Calculated properties

PbHfO<sub>3</sub>/PbSnO<sub>3</sub> heterojunction (substrate: PbHfO<sub>3</sub>(001)) by a dielectric-dependent hybrid + spin-orbit coupling => band offset VBM(PbHfO<sub>3</sub>) − VBM(PbSnO<sub>3</sub>) 0.337 eV, theoretical bandgap of PbHfO<sub>3</sub> 3.484 eV, theoretical bandgap of PbSnO<sub>3</sub> 3.027 eV